Simulation summary

Li<sub>2</sub>NiO<sub>3</sub> (C2/m), electron carriers | r2SCAN+U + spin-orbit coupling | Seebeck coefficient α for a doping density of 1e+18/cm³ at 300 K -639 μV K⁻¹ | Seebeck coefficient α for a doping density of 1e+19/cm³ at 300 K -441 μV K⁻¹ | Seebeck coefficient α for a doping density of 1e+20/cm³ at 300 K -250 μV K⁻¹ | Seebeck coefficient α for a doping density of 1e+21/cm³ at 300 K -108 μV K⁻¹